Formula & Symmetry & Case & Functional & Remark & Result \\
\hline
Ir(acac)3 adsorbed on Ir(111) precovered with 23.6 B per nm² & - & 1.61 nm² cell, acac: acetylacetonate & optB88-vdW//rev-vdW-DF2 & the same calculation in rev-vdW-DF2 missed its lab check on clean surfaces; the search may have missed a lower arrangement of the layer; the clean surface was searched harder than the layer & adsorption energy relative to that on the clean surface (positive = destabilized) 0.37 eV \\
Ge(100)(2×1) with two H atoms per dimer (one on each Ge) & - & etch step (*Ge)2GeI2 → the surface without it + GeI2(g) (GeI2 leaving; once the site has reacted with 1 HI), lateral cell size: 1.28 nm² & HSE06-D3(BJ)//r2SCAN+rVV10 & not checked against measurements & reaction energy, products adsorbed (before desorption) 1.73 eV \\
amorphous Ga-Zn oxide (Ga:Zn = 2:1) & - & O atom (bonded to 2 Ga and 1 Zn; 3.59 Å from the defect) at interstitial H (charge -1; as a hydroxyl; nearest metals Ga at 2.4 Å, Ga at 2.6 Å, Ga at 2.8 Å, Ga at 2.9 Å and Ga at 3.1 Å) & LAK on r2SCAN geometries & such values missed their lab check; a learned potential made the glass; metals trap two of the electrons & oxygen-17 quadrupolar coupling C_Q 5.30 MHz \\
Cu at the Σ19(331)[1-10] STGB in fcc Al & - & most compressed Al substitutional site, solute coverage 1/0.87 nm⁻² & DFT-r2SCAN & this method missed its lab check & segregation energy relative to a substitutional site in bulk Al (negative = favorable segregation) 0.00 eV \\
bare AlN(10-10) & - & etch step *AlCl + Cl2(g) → *AlCl-Cl + Cl (on 1 Al), where Cl is shared with Al (Cl2 splitting its Cl-Cl bond; once the site has reacted with 1 Cl2), 0.93 nm² cell & HSE06-D3(BJ)//r2SCAN+rVV10 & not checked against measurements & initial-state adsorption energy E$_{ad}$ (negative for binding) -0.95 eV \\
amorphous hydrogenated silicon carbonitride (a-SiCN:H) containing 21 at.% hydrogen (Si$_{46}$N$_{32}$C$_{26}$H$_{28}$ model) & - & reaction Si-N + H2 → Si-H + H-N of one molecule with one Si-N bond, at one 1.84 Å bond picked for a low product, with the attacked Si bonded to 1 N and 3 C, and the leaving N to 3 Si at angles of 84° and 132° to the bond & PBE0-D3(BJ) on r2SCAN+rVV10 geometries & not checked against measurements; the glass is a bond-switching model; this glass's gap and easiest reactions may be those of defects & energy of the unreacted molecule adjacent to the bond vs. the isolated molecule and guest-free glass -0.12 eV \\
F$_{2}$-adsorbed hydroxylated m-HfO$_{2}$ (001) surface, 7.6 bridging OH groups/nm² & - & not dissociated, surface concentration 0.95E14 cm-2 & r2SCAN+rVV10 & at best metastable, as a reacted form is lower in r2SCAN+rVV10 & shortest non-bonded adsorbate F to surface O distance 2.22 angstrom; largest F-F bond length change, adsorbed minus free molecule 0.059 angstrom \\
amorphous In-Ga-Zn-O (In:Ga:Zn = 3:1:1) & - & O atom (bonded to 1 In, 1 Ga and 2 Zn; 4.00 Å from the defect) at an O vacancy (charge +2; the missing O was bonded to 2 In and 1 Ga; nearest metals Ga at 1.8 Å, In at 2.0 Å, In at 2.5 Å, In at 3.4 Å and Zn at 3.5 Å) & DFT-r2SCAN & not checked against measurements; a learned potential made the glass; includes a lasting rearrangement of the glass; without the cell's charged background, about 0.2 eV higher per unit of positive charge; with the core hole its sign may differ & initial-state contribution to the O 1s binding energy shift from the average over O atoms in the defect-free film 0.59 eV; ΔE$_{B}$(O 1s, initial state) with respect to the same site in the defect-free cell 0.39 eV \\
O vacancy near the interface of monoclinic HfO$_{2}$(001) on amorphous SiO$_{2}$ & - & 6.0 Å into the amorphous SiO2 from interface 1, total charge 0, reaction: Si-Si + NH3 → Si-NH2 + H-Si & r2SCAN+rVV10 & one path at one site in one model; not checked against measurements & E$_{IS}$ relative to neutral site + NH$_{3}$(g) -0.21 eV; transition-state energy relative to the isolated neutral site and gas-phase NH$_{3}$ 1.63 eV; E$_{FS}$ − E(site⁰) − E(NH$_{3}$, gas) -0.59 eV \\
H$_{2}$O$_{2}$-induced oxidation in water of the Ge–S linkage in a GeH$_{2}$(OH)–SGeH$_{3}$ cluster representing GeS$_{2}$ & - & 3 extra explicit H2O, [etchant] = 1 M, multistep oxidation pathway & ωB97M-V/C-PCM//B3LYP-D4 & this method missed its lab check & Gibbs energy of the first intermediate relative to the separated reactants (with the bond whole after the oxidant has split, 25 °C) -38.4 kJ/mol; relative Gibbs energy of TS2 (2 H transfers, 25 °C, separated reactants = 0) -44.6 kJ mol⁻¹; relative Gibbs free energy of transition state 4 at 25 °C (Ge–S bond cleavage and H transfer, separated reactants = 0) -89.9 kJ mol⁻¹ \\
rutile magnesium difluoride & P4$_{2}$/mnm & bismuth atom occupying a magnesium lattice site (Bi$_{Mg}$) & r2SCAN with HSE06 band edges & spin-orbit coupling matters here, and is left out; the host's gap may be too narrow & (1+/0) thermodynamic transition level above the valence band edge 6.83 eV; (1+/0) thermodynamic transition level below the conduction band edge 2.64 eV; (0/1-) thermodynamic transition level above the valence band edge 8.21 eV; (0/1-) thermodynamic transition level below the conduction band edge 1.26 eV; (1-/2-) thermodynamic transition level above the valence band edge 8.70 eV; (1-/2-) thermodynamic transition level below the conduction band edge 0.77 eV \\
amorphous In-Ga-Zn-O (In:Ga:Zn = 5:1:6) & - & O atom (bonded to 1 In and 3 Zn; 3.14 Å from the defect) at an O vacancy (charge 0; the missing O was bonded to 1 In and 3 Zn; nearest metals In at 1.8 Å, Zn at 1.9 Å, Zn at 2.1 Å, Zn at 2.7 Å and Zn at 3.7 Å) & HSE06 on r2SCAN geometries & such values missed their lab check; a learned potential made the glass & oxygen-17 quadrupolar coupling C_Q 1.90 MHz \\
monoclinic (P21/c) Hf0.5Zr0.5O2 with La on 6.25% of the cation sites and W on 3.12% of the cation sites & - & stress-free, one quasi-random Zr15Hf14La2WO64 cell & DFT-r2SCAN & not checked against measurements & calculated E$_{gap}$ (counting any defect levels) 2.95 eV \\
wurtzite CdSe (P6₃mc) containing 1.1×10²¹ cm⁻³ of In on the Cd site (6.25% substitution) & - & neutral dopants in a periodic supercell, lattice constants fixed at the undoped r2SCAN+rVV10 values, without SOC & HSE06 on r2SCAN geometries & not checked against measurements & free-electron-to-donor ratio n/N$_{D}$ 1; calculated bandgap of the undoped material 1.565 eV \\
In-Ga-O in the amorphous phase (In:Ga at. ratio 3:1) & - & O atom (bonded to 3 In and 1 Ga; 3.09 Å from the defect) at an O vacancy (charge 0; the missing O was bonded to 2 In and 1 Ga; nearest metals In at 1.6 Å, Ga at 1.6 Å, In at 2.3 Å, In at 3.2 Å and Ga at 3.5 Å) & DFT-r2SCAN & such values missed their lab check; a learned potential made the glass; the sign means little, as η is near 1 & oxygen-17 quadrupolar coupling C_Q -1.42 MHz; quadrupolar asymmetry parameter η$_{Q}$ 0.97 \\
C$_{2}$H$_{5}$(ads) → CH$_{3}$CH(ads) + H(ads) on Al-terminated NiAl(100) & - & - & rev-vdW-DF2 & not checked against measurements & ΔE of reaction with adsorbates at infinite separation -0.15 eV \\
monoclinic zirconium(IV) oxide & P2$_{1}$/c & pair made of a carbon atom occupying an oxygen lattice site and an aluminum atom occupying a zirconium lattice site (C$_{O}$–Al$_{Zr}$), most stable configuration of each charge state & DFT-r2SCAN & not checked against measurements & (2+/1+) thermodynamic transition level above the valence band edge 2.54 eV; ∂(ε(+2/+1) − E$_{VBM}$)/∂P -7 meV/GPa; pressure coefficient of E$_{C}$ − ε(+2/+1) 8 meV/GPa \\
bare (100)-oriented silicon surface with asymmetric dimers in a primitive (2×2) pattern & - & Cl atom (in Cl3Si; bonded to Si; one of 3 alike) of the adsorbed product of the step SiCl3* → SiCl2* + Cl* (earlier: Si2Cl6 dissociates at its bond to SiCl3; SiCl3 = trichlorosilyl), coverage 0.85 × 10¹⁴ cm⁻² & HSE06 ΔSCF on r2SCAN+rVV10 geometries & not checked against measurements; the product may have lower forms & chemical shift ΔE$_{b}$ of the chlorine 2p3/2 binding energy relative to chlorine bonded to silicon in Si$_{2}$Cl$_{6}$ vapour -1.80 eV \\
the gas-phase oxidative addition Ru(CO)3 + HF → RuHF(CO)3 & - & - & CCSD(T)//ωB97X-D3(BJ) & the same calculation in ωB97M-V missed its lab check on transition metals' reaction enthalpies & enthalpy of reaction at 298 K -136.2 kJ mol⁻¹ \\
OH-terminated α-cristobalite SiO$_{2}$(101) with 4.9 single Si-OH groups per nm² & - & band of the Si-O stretch of OH bonded to Si (one mode per cell) at the reacting site after the step O-H* + GaMe3 → O-GaMe2* + CH4, slab model with a cell area of 1.6 nm² & rev-vdW-DF2 & the product may have lower forms & average interatomic distance in the bonds that stretch 1.642 angstrom \\
the gas-phase oxidative addition MoHCp(CO)2 + HCl → MoH2CpCl(CO)2 & - & - & ωB97X-D3(BJ) & - & entropy of reaction at 298 K and 1 bar -145.7 J/(mol K); vibrational zero-point term in Δ$_{r}$H 9.0 kJ mol⁻¹ \\
Mn substitutionals on Ti sites at the (131) TB in C54 TiSi$_{2}$ & - & solute density 1.37 per nm², axis labels chosen so that a < b < c & PBEsol + Landauer transport & the same calculation in r2SCAN missed its lab check on pure metals' clean boundaries; what a magnetic solute adds depends strongly on the functional; the functionals differ on the solute's moment; may not be converged; its magnetic state is unsure & spin-up RA product 3.88 fΩ m²; specific resistance, ↓ spin channel only 3.88 fΩ m² \\
α-gallium mononitride & - & pair made of a germanium atom occupying a gallium lattice site and a cadmium atom occupying a gallium lattice site (Ge$_{Ga}$–Cd$_{Ga}$), charge +1, spin 1/2, about C1 symmetry, nucleus: Cd with 4 N at 2.13 to 2.27 Å, part of the defect, 2.27 Å from the atom with the most spin & PBEsol on HSE06 geometries & the isotropic part lacks core polarization & isotropic hyperfine parameter a(¹¹¹Cd) 132 MHz; axial hyperfine parameter b of ¹¹¹Cd (defined by A∥ = a + 2b) -27.7 MHz \\
indium gallium zinc oxide & P2/m & pair made of a tungsten atom occupying an indium lattice site and a tin atom occupying an indium lattice site (W$_{In}$–Sn$_{In}$), ordered cations, on the In site with 6 O neighbours (mean 2.19 Å) and the In site with 6 O neighbours (mean 2.19 Å), spin 1 μB at q = +3 and 2 μB at q = +2, metastable configuration at q = +2 & DFT-HSE06 & the pair isn't bound at some charges; from an extrapolated curve; such barriers missed their lab check, and real ones can be far lower & classical barrier for electron capture at charge state +3 (configuration-coordinate diagram) 0.04 eV; Marcus barrier for electron capture in charge state +3 0.04 eV; classical hole trapping barrier from configuration-coordinate potential energy curves, defect charge +2 before capture 0.53 eV; hole capture barrier from Marcus theory (initial charge state +2) 0.48 eV \\